Computed values

We ran r2SCAN+D3(BJ) on an arsenic substitutional in Te (P3₁21) (on 1 of 27 sublattice sites) (remark: doubtful: it includes the strain energy of another functional's geometry) and found that its substitution energy is 0.46 eV.
We ran PBE on Al substituting for Si in Mg2SnSiO6 (R3) (1 in 4) and found that its substitution energy is 1.53 eV.
When bismuth-site tin in BiAl₃O₆ (R3) (on 1 of 4 sublattice sites) is calculated with PBEsol+D3 (remark: doubtful: it includes the strain energy of another functional's geometry), the substitution energy is 0.08 eV.
We ran PBEsol on manganese-site iron in PtMn (P4/mmm) (on 1 of 16 sublattice sites) and found that its substitution energy is 0.31 eV.
We ran PET-OMat-S (machine-learned potential) on indium-site germanium (site 1 of 2) in InGaAlN₃ (Cm) (on 1 of 6 sublattice sites) and found that its substitution energy is -0.38 eV.
We ran PBEsol on nitrogen-site boron in Ti₄C₃N (R3̄m) (on 1 of 4 sublattice sites) and found that its substitution energy is 2.92 eV.
We ran PBEsol on tin-site bismuth (site 1 of 2) in Li₃Ag₃Sn₂ (Pmm2) (on 1 of 8 sublattice sites) (remark: doubtful: it includes the strain energy of another functional's geometry) and found that its substitution energy is 0.16 eV.
When magnesium-site antimony in sellaite (MgF₂) ((001)-oriented, in-plane biaxial strain of +1.5%, 1 of 8 sites doped) is calculated with LDA (remark: doubtful: it includes the strain energy of another functional's geometry), the substitution energy is 7.38 eV.
We ran PBE on Cd substituting for Ga in InGaNSb (R3m) (1 in 7) (remark: doubtful) and found that its substitution energy is 0.89 eV.
When silicon-site indium in ordered ZnSi₀.₅Ge₀.₅As₂ (I4̄) (on 1 of 4 sublattice sites) is calculated with r2SCAN, the substitution energy is 0.45 eV.
When nitrogen-site carbon (next to 3 Sb) in SbBN₂ (P3̄m1) (on 1 of 16 sublattice sites) is calculated with LDA (remark: doubtful: it includes the strain energy of another functional's geometry), the substitution energy is 3.92 eV.
We ran LDA on aluminum-site silicon (6-fold site) in Co₂GaAl₂ (P3m1) (on 1 of 12 sublattice sites) (remark: doubtful: it includes the strain energy of another functional's geometry) and found that its substitution energy is -0.49 eV.
When copper-site iron in LiYCu₄ (F4̄3m) (on 1 of 16 sublattice sites) is calculated with vdW-DF (remark: doubtful: it includes the strain energy of another functional's geometry), the substitution energy is 0.77 eV.
We ran r2SCAN on arsenic-site phosphorus (8-fold site) in Hf₂SiAs₃ (P4̄m2) (on 1 of 12 sublattice sites) and found that its substitution energy is -0.32 eV.
We ran PET-OMAD-S (machine-learned potential) on Si substituting for Sb in InGaAl2SbAs3 (Pm) (1 in 4) and found that its substitution energy is 0.53 eV.
When Ga substituting for Zn in Cd2ZnS2Se (P3m1) (1 in 4) is calculated with PBEsol (remark: doubtful: it includes the strain energy of another functional's geometry), the substitution energy is 0.72 eV.
When nitrogen-site sulfur (site 7 of 8) in ordered Ge₁.₅Si₁.₅N₄ (Pm) (on 1 of 16 sublattice sites) is calculated with PBE, the substitution energy is 3.39 eV.
We ran PBEsol on Ge substituting for Al in MgZnAl4S8 (I-4m2) (1 in 8) and found that its substitution energy is 2.52 eV.
We ran r2SCAN on indium-site germanium in CuAu-I ordered In₀.₅Ga₀.₅As (P4̄m2) (on 1 of 8 sublattice sites) (remark: doubtful: it includes the strain energy of another functional's geometry) and found that its substitution energy is 1.44 eV.
When carbon-site phosphorus (site 6 of 6) in SnSi₅C₆ (P3m1) (on 1 of 24 sublattice sites) is calculated with PBE (remark: doubtful: it includes the strain energy of another functional's geometry), the substitution energy is 1.89 eV.
When phosphorus-site tellurium in Al₂B₂N₂AsP (P6̄m2) (on 1 of 4 sublattice sites) is calculated with PBE+D4 (remark: doubtful: it includes the strain energy of another functional's geometry), the substitution energy is 3.04 eV.
When zinc-site indium in wurtzite ZnTe ((0001)-oriented, in-plane biaxial strain of +0.8%, 1 of 18 sites doped) is calculated with PBE (remark: doubtful), the substitution energy is 1.04 eV.
When silicon-site arsenic in ThSiS (I4/mmm) (on 1 of 10 sublattice sites) is calculated with PBEsol, the substitution energy is -0.80 eV.
We ran PBEsol+D3(BJ) on Te substituting for Se (site 2 of 6) in MgCd4ZnSe6 (Pm) (1 in 12) (remark: doubtful: it includes the strain energy of another functional's geometry) and found that its substitution energy is 0.66 eV.